one Zn atom adsorbed on the bare (0001) surface of α-Al$_2$O$_3$ by r2SCAN+rVV10 => d$_{TS}$(ad–O), shortest, lowest-barrier hop 2.65 angstrom, transition-state height above the clean surface's topmost atom, for the lowest-barrier hop 2.20 angstrom, net atomic charge from Bader analysis at the saddle of the easiest hop 0.04 e, absolute Hirshfeld spin moment of the adatom at the saddle point of the easiest hop 0.00 μ_B